hexagonal La2O3 [P-3m1], Al on La's site next to Si on La's site, charge -1
functional: r²SCAN
remark: such values missed their lab check, which had only other elements
initial-state La 3d binding-energy shift from the perfect crystal (one atom 4.3 Å from the defect's centre): -0.17 eV
initial-state La 3d binding-energy shift from the perfect crystal (one atom 4.9 Å from the defect's centre, the lower in value of 2 sorts there): -0.02 eV
initial-state La 3d binding-energy shift from the perfect crystal (one atom 4.9 Å from the defect's centre, the higher in value of 2 sorts there): 0.06 eV
initial-state La 3d binding-energy shift from the perfect crystal (one atom 5.4 Å from the defect's centre): -0.06 eV
initial-state La 3d binding-energy shift from the perfect crystal (one atom 5.7 Å from the defect's centre): -0.08 eV